MgSn₂Bi₂ (Cmc2₁)
functional: LDA
remark: doubtful
DOS within ~0.4 eV of EF: 0.436 states/eV per atom

Pd₃PtAg₄ (C222)
functional: r2SCAN
DOS within ~0.4 eV of EF: 0.551 states/eV per atom
highest zone-center phonon frequency of the computed cell: 197.3 cm⁻¹
mixing energy relative to PdAg and PtAg in the I41/amd structure: -4.493 meV per atom

La₂Ni₂AsSb (Amm2)
functional: r2SCAN
DOS within ~0.4 eV of EF: 0.506 states/eV per atom
highest zone-center phonon frequency of the computed cell: 250.9 cm⁻¹

L10 MnPd (P4/mmm), +0.5% biaxial strain in the (001) plane
functional: LDA
DOS within ~0.4 eV of EF: 0.510 states/eV per atom
largest local spin magnetic moment μ_spin: 3.608 μ_B
experiment: unstrained MnPd (CuAuI type, P4/mmm): ordered moment = 4.4 μB (for Mn, 298 K, neutron diffraction)

Ti₂NbSe₆ (R3̄)
functional: LDA (VWN)
DOS within ~0.4 eV of EF: 0.509 states/eV per atom

Nb₅Ga (P2/m)
functional: PBEsol
DOS within ~0.4 eV of EF: 0.879 states/eV per atom
highest zone-center phonon frequency of the computed cell: 243.2 cm⁻¹

Pt2PdSi (Fmmm)
functional: PBEsol
DOS within ~0.4 eV of EF: 0.357 states/eV per atom
highest zone-center phonon frequency of the computed cell: 372.5 cm⁻¹

ScRhNi₂ (P4/mmm)
functional: GAM
DOS within ~0.4 eV of EF: 1.089 states/eV per atom
spin polarization P close to the Fermi level: -45.61 %
largest local spin magnetic moment μ_spin: 0.497 μ_B

WMo₂O₈ (P3̄m1), -1.5% biaxial strain in the (0001) plane
functional: HSE06
DOS within ~0.4 eV of EF: 0.206 states/eV per atom

IrAl (P4/mmm)
functional: PBEsol
DOS within ~0.4 eV of EF: 0.357 states/eV per atom

Ba₈Sb₃As (Amm2)
functional: r²SCAN+SOC
DOS within ~0.4 eV of EF: 0.558 states/eV per atom
mixing energy relative to Ba₂As and Ba₂Sb in the I4/mmm structure: 7.310 meV per atom

Ni₂AgAl (Fmmm)
functional: PBEsol
DOS within ~0.4 eV of EF: 0.451 states/eV per atom
highest zone-center phonon frequency of the computed cell: 310.3 cm⁻¹

SiGe₅P₆ (Cm)
functional: HSE06+D3(BJ)
DOS within ~0.4 eV of EF: 0.027 states/eV per atom

Ti3ZnIn2 (P4/mmm)
functional: HSE03
DOS within ~0.4 eV of EF: 0.701 states/eV per atom

Hf2ZrIr6Pt3 (C2/m)
functional: PBEsol
DOS within ~0.4 eV of EF: 0.512 states/eV per atom
G_VRH: 172.5 GPa
polycrystalline Young's modulus (Hill): 432.0 GPa
highest zone-center phonon frequency of the computed cell: 218.1 cm⁻¹
mixing energy relative to ZrIr₂Pt and HfIr₂Pt in the P4/mmm structure: 0.386 meV per atom
Poisson's ratio νH in the Hill approximation: 0.252

Sc₂SnTe (C2/m)
functional: HSE06
DOS within ~0.4 eV of EF: 0.171 states/eV per atom
highest zone-center phonon frequency of the computed cell: 224.1 cm⁻¹

Fe6Co4NiPd (C2/m)
functional: rVV10
DOS within ~0.4 eV of EF: 0.990 states/eV per atom
spin polarization P close to the Fermi level: -60.70 %
largest local spin magnetic moment μ_spin: 2.699 μ_B

CaLa₂SnN (P4/mmm)
functional: LDA (VWN)
DOS within ~0.4 eV of EF: 0.517 states/eV per atom

Sn₃PbS₈ (P422)
functional: r2SCAN
DOS within ~0.4 eV of EF: 0.039 states/eV per atom

PdPtAl₄ (P4/mmm)
functional: r²SCAN+rVV10
remark: doubtful
DOS within ~0.4 eV of EF: 0.317 states/eV per atom

Ir6Zn3Al2Ga (Immm), +2.4% shear strain between [001] and [010]
functional: MS-PBEl
DOS within ~0.4 eV of EF: 0.323 states/eV per atom

Pd₃Se₂ (R32)
functional: TM
DOS within ~0.4 eV of EF: 0.382 states/eV per atom

ZrTe₂S (P2₁/m)
functional: r²SCAN+D3(BJ)
DOS within ~0.4 eV of EF: 0.177 states/eV per atom

MoWV8 (P-1)
functional: AM05
DOS within ~0.4 eV of EF: 1.361 states/eV per atom

Ba3FeNb2O9 (P-3m1)
functional: MS0
DOS within ~0.4 eV of EF: 0.177 states/eV per atom
spin polarization P close to the Fermi level: -99.18 %
largest local spin magnetic moment μ_spin: 3.828 μ_B

V4MoAl (P4/mmm)
functional: HISS
DOS within ~0.4 eV of EF: 0.598 states/eV per atom

Ta₅VCN₅ (P3m1)
functional: r²SCAN+SOC
DOS within ~0.4 eV of EF: 0.278 states/eV per atom

La2AlNiO6 (C2/m)
functional: LDA
DOS within ~0.4 eV of EF: 0.171 states/eV per atom
spin polarization P close to the Fermi level: 56.16 %
largest local spin magnetic moment μ_spin: 0.708 μ_B

C1b MnRhSb
functional: PBEsol+SOC
DOS within ~0.4 eV of EF: 0.655 states/eV per atom
largest local spin magnetic moment μ_spin: 3.535 μ_B
largest orbital moment magnitude on any atom: 0.033 μ_B

manganese copper nitride (Mn₃CuN) (P4̄m2)
functional: PBEsol
DOS within ~0.4 eV of EF: 0.844 states/eV per atom
highest zone-center phonon frequency of the computed cell: 761.6 cm⁻¹
largest local spin magnetic moment μ_spin: 2.223 μ_B
experiment: Mn3CuN (tetragonal, P4/mmm): ordered moment = 1.12 μB (for Mn, Mn III site, approximate)

iridium(VI) oxide (IrO₃) (R3̄c)
functional: vdW-DF
DOS within ~0.4 eV of EF: 0.564 states/eV per atom

Sr2Ag4AlPbGe2 (C2)
functional: r²SCAN+rVV10
DOS within ~0.4 eV of EF: 0.322 states/eV per atom
mixing energy relative to SrAg₂PbGe and SrAg₂AlGe in the Imm2 structure: -7.228 meV per atom